* Pca2₁ Hf$_{0.5}$Zr$_{0.5}$O$_{2}$ with Sr on 6.25% and Nb on 12.5% of the cation sites, zero stress, one Hf$_{13}$Zr$_{13}$Nb$_{4}$Sr$_{2}$O$_{64}$ SQS supercell, coherent switching path through the t-phase: r2SCAN meta-GGA (remark: not checked against measurements) energy of the switched state referenced to the as-built state, dopants staying on the same sites -19.3 meV per formula unit, spontaneous polarization P$_{s}$ (half the switched charge along c) 47.6 μC/cm2
* Pca2₁ HfO$_{2}$ with Y on 6.25% and Mo on 3.12% of the cation sites, all stresses relaxed to zero, one SQS model Hf$_{29}$Y$_{2}$MoO$_{64}$, homogeneous (not domain-wall) switching with polar and spacer layers swapped: r2SCAN meta-GGA (remark: not checked against measurements) energy of the switched state referenced to the as-built state, dopants staying on the same sites 2.0 meV per formula unit, spontaneous polarization P$_{s}$ (half the switched charge along c) 51.2 μC/cm2
* polar orthorhombic HfO$_{2}$ (space group 29) with cation-site Y at 6.25% and compensating O vacancies on 1.56% of the O sublattice, (001) film with ε$_{xx}$ = ε$_{yy}$ = 0% in the film plane, one Hf$_{30}$Y$_{2}$O$_{63}$ SQS supercell, homogeneous reversal, former spacer layers carrying the polarization afterwards and former polar layers acting as spacers: GGA-PBEsol (remark: not checked against measurements) energy of the switched state referenced to the as-built state, dopants staying on the same sites 17.1 meV per formula unit, spontaneous polarization P$_{s}$ (half the switched charge along c) 49.2 μC/cm2
* Pca2₁ HfO$_{2}$ with Sc on 12.5% and Mo on 6.25% of the cation sites, all stresses relaxed to zero, one SQS model Hf$_{26}$Sc$_{4}$Mo$_{2}$O$_{64}$, homogeneous (not domain-wall) switching with polar and spacer layers swapped: r2SCAN meta-GGA (remark: not checked against measurements) energy of the switched state referenced to the as-built state, dopants staying on the same sites -0.6 meV per formula unit, spontaneous polarization P$_{s}$ (half the switched charge along c) 46.3 μC/cm2
* polar orthorhombic (Pca21) ZrO$_{2}$ with Sn on 6.25% of the cation sites, (111) film with ε$_{xx}$ = ε$_{yy}$ = +2% in the film plane, one Zr$_{30}$Sn$_{2}$O$_{64}$ SQS supercell, homogeneous reversal, former spacer layers carrying the polarization afterwards and former polar layers acting as spacers: r²SCAN+rVV10 (remark: not checked against measurements) energy of the switched state referenced to the as-built state, dopants staying on the same sites 0.0 meV per formula unit, spontaneous polarization P$_{s}$ (half the switched charge along c) 43.1 μC/cm2, OOP spontaneous polarization 24.6 μC/cm2
* substoichiometric polar Pca2_1 Hf$_{0.5}$Zr$_{0.5}$O$_{2}$ with uncompensated oxygen vacancies occupying 3.12% of the O sublattice, (001) film with ε$_{xx}$ = ε$_{yy}$ = -2% in the film plane, one Hf$_{16}$Zr$_{16}$O$_{62}$ SQS supercell, homogeneous reversal, former spacer layers carrying the polarization afterwards and former polar layers acting as spacers: DFT-LDA (remark: not checked against measurements) energy of the switched state referenced to the as-built state, dopants staying on the same sites 9.1 meV per formula unit, spontaneous polarization P$_{s}$ (half the switched charge along c) 62.8 μC/cm2
* Pca2₁ ZrO$_{2}$ with Zn on 6.25% and Mo on 6.25% of the cation sites, zero stress, one Zr$_{28}$Zn$_{2}$Mo$_{2}$O$_{64}$ SQS supercell, coherent switching path through the t-phase: GGA-PBEsol (remark: not checked against measurements; the tetragonal structure is distorted) energy of the switched state referenced to the as-built state, dopants staying on the same sites -1.7 meV per formula unit, spontaneous polarization P$_{s}$ (half the switched charge along c) 52.6 μC/cm2
* Pca2₁ Hf$_{0.5}$Zr$_{0.5}$O$_{2}$ with La on 6.25% and Ta on 6.25% of the cation sites, (001) film with ε$_{xx}$ = ε$_{yy}$ = +2% in the film plane, one Hf$_{14}$Zr$_{14}$La$_{2}$Ta$_{2}$O$_{64}$ SQS supercell, homogeneous reversal, former spacer layers carrying the polarization afterwards and former polar layers acting as spacers: r²SCAN+rVV10 (remark: not checked against measurements) energy of the switched state referenced to the as-built state, dopants staying on the same sites -4.2 meV per formula unit, spontaneous polarization P$_{s}$ (half the switched charge along c) 42.9 μC/cm2
* polar orthorhombic Hf$_{0.5}$Zr$_{0.5}$O$_{2}$ (space group 29) with cation-site Zn at 3.12% and compensating O vacancies on 1.56% of the O sublattice, (001) film, +2% biaxial strain, Zr$_{16}$Hf$_{15}$ZnO$_{63}$ SQS cell, homogeneous polarization switching via the tetragonal phase: GGA-PBEsol (remark: not checked against measurements; the tetragonal structure is no minimum here, so the path may pass by others) energy of the switched state referenced to the as-built state, dopants staying on the same sites 8.3 meV per formula unit, spontaneous polarization P$_{s}$ (half the switched charge along c) 42.9 μC/cm2
* antimony-doped wurtzite AlN (8.33% of cation sites), zero pressure, single Al$_{44}$Sb$_{4}$N$_{48}$ SQS realization, uniform (no nucleation or domain walls) switching through the layered hexagonal structure: DFT-LDA (remark: not checked against measurements; an electronic state is unsure) energy of the switched state referenced to the as-built state, dopants staying on the same sites -0.9 meV per formula unit